First-principles data

compound	symmetry	case	functional	remark	result
TiPt2Ga	P6_3/mmc	-	DFT (r2SCAN)	-	V/N 16.0 Å³ per atom
HfB	Cmcm	(001) surface, 9.6 Å film	hybrid DFT (HSE06)	-	D(E) averaged from about 0.2 eV below to about 0.2 eV above E_F 0.511 states/eV per atom
FeRh2Pt	I-4m2	(100) facet, d_slab = 7.6 Å	vdW-DF-C09	-	magnetization M 1.00 μB/atom
Fr2Se3	Cmc21	-	DFT (PBEsol)	-	calculated lowest direct band-gap energy E_dir 0.841 eV
YGaGe	P3m1	(11-20) surface, 10.3 Å film	HISS	doubtful: the cell's symmetry or starting geometry may have kept it from a lower structure	work function φ 4.17 eV
Cu3SbSe4	I-42m	Mn on the Sb site (MnSb), 1 of 4 replaced	DFT (LDA)	doubtful: it includes the strain energy of another functional's geometry	substitution energy 0.31 eV
Ir2MnTe6	-	(010)-oriented slab, thickness: approx. 8 Å, indexing: ordered cell, substitution: Rh for outermost Ir	hybrid DFT (HSE06)	-	D(E) averaged from about 0.2 eV below to about 0.2 eV above E_F 0.357 states/eV per atom; spin polarisation near the Fermi level -2.07 %; largest on-site spin moment 4.052 μB
GaAl5P4As2	P3m1	neutral P vacancy (site 4 of 4), 36-atom cell	r2SCAN+D4	-	largest on-site spin moment 0.105 μB
Cr2GaC	R-3m	-	DFT (r2SCAN)	-	D(E) averaged from about 0.4 eV below to about 0.4 eV above E_F 0.726 states/eV per atom; spin polarisation near the Fermi level 47.74 %; largest on-site spin moment 1.929 μB
Ru3Ir	P6_3/mmc	(10-10) facet, d_slab = 9.3 Å	DFT (PBEsol)	doubtful	D(E) averaged from about 0.2 eV below to about 0.2 eV above E_F 1.391 states/eV per atom
Ru2CuO6	P4_2/mnm	neutral missing Cu atom (VCu), 36-atom cell, chemical potentials of the pure elements	DFT (r2SCAN)	-	E_form 2.38 eV
HfMnIr2	Fm-3m	neutral Mn on the Ir site (MnIr), calculated in a cell of 32 atoms	PBEsol+DMFT	-	highest long-lived on-site d-electron moment in the paramagnetic (PM) phase 4.004 μB; max. d-shell μ_inst 4.099 μB
Pb4O2SBr2	C2/m	-	DFT (LDA)	doubtful: it includes the strain energy of another functional's geometry	formation energy from the elements -1.19 eV atom⁻¹
ZnPS3	-	neutral missing S atom (VS) (site 2 of 3) in a sheet, 30-atom cell, chemical potentials of the pure elements	hybrid DFT (HSE06)	-	E_form 1.39 eV
FeCo4Ni7	P-1	(001) facet, d_slab = 18.0 Å	r2SCAN+rVV10	-	magnetization M 1.27 μB/atom
Rh2PdAl3	P4/mmm	Hg on the Al site (HgAl) (8-fold site), 16.7% Hg doping	DFT (PBEsol)	-	D(E) averaged from about 0.4 eV below to about 0.4 eV above E_F 0.313 states/eV per atom
In2SnSe	I-42d	(110) facet, d_slab = 9.0 Å	DFT (PBEsol)	-	electron affinity χ 3.94 eV
Sc4SbTeS2	P2/m	-	DFT (PBEsol)	-	formation energy from the elements -1.54 eV atom⁻¹
VGaO3	P6_3/mmc	-	hybrid DFT (HSE06)	doubtful: it includes the strain energy of another functional's geometry	formation energy from the elements -2.32 eV atom⁻¹
In2AlP3	Cmc2_1	(110) facet, d_slab = 11.9 Å	hybrid DFT (HSE06)	-	γ_surf 0.66 J/m^2
SrMg6Au4	P-6m2	-	DFT (r2SCAN)	-	D(E) averaged from about 0.4 eV below to about 0.4 eV above E_F 0.416 states/eV per atom
Zr2CoSi2	C2/m	(010) facet, d_slab = 7.7 Å	HSE12s	doubtful: it includes the strain energy of another functional's geometry	γ_surf 2.68 J/m^2
Sc3InAl2N6	C2/m	neutral N vacancy (next to 3 Al and 3 Sc), 36-atom cell, from the pure elements	DFT (PBEsol)	-	E_form 3.98 eV
V2Pt3Zn	P4/mmm	(110) facet, d_slab = 3.8 Å	DFT (r2SCAN)	-	mean nearest-neighbour (NN) spacing 2.557 Å; slab thickness d between the centres of the outermost atoms 2.135 Å; minimum atomic pair distance r_min 2.488 Å
high-pressure orthorhombic iron tetraphosphide	-	(001) facet, d_slab = 10.9 Å	r2SCAN+rVV10	-	work function φ 5.43 eV
RbAlO2 (rubidium aluminate)	I-42d	(110) facet, d_slab = 7.9 Å	HSE12s	-	calculated band gap E_g 4.51 eV
NbW2	Fd-3m	Na substituting for Nb, 1 in 8	DFT (PBEsol)	-	D(E) averaged from about 0.4 eV below to about 0.4 eV above E_F 0.726 states/eV per atom
Sc5CoGa4	P4/mmm	-	DFT (PBEsol)	-	C13 83.08 GPa; C33 99.33 GPa; C44 71.02 GPa; largest on-site spin moment 0.838 μB; Poisson's ratio from the Hill-averaged bulk and shear moduli 0.301; longitudinal wave speed c_L in a polycrystal 5.230 km s⁻¹
Sc2PdAg	P4/mmm	neutral missing Ag atom (VAg), calculated in a cell of 32 atoms	OFR2	-	D(E) averaged from about 0.4 eV below to about 0.4 eV above E_F 0.819 states/eV per atom
Ti3AuH3	Pm-3n	Ga substituting for Au, 1 in 4	PBEsol+DMFT	-	highest long-lived on-site d-electron moment in the paramagnetic (PM) phase 0.207 μB; max. d-shell μ_inst 1.644 μB
Sc3PdNi2	P4/mmm	(101) surface, 12.0 Å film	DFT (PBEsol)	-	γ_surf 1.90 J/m^2
Ba4SrGaAl5	P-6m2	neutral missing Al atom (VAl) (6-fold site), calculated in a cell of 33 atoms	DFT (r2SCAN)	-	D(E) averaged from about 0.4 eV below to about 0.4 eV above E_F 0.645 states/eV per atom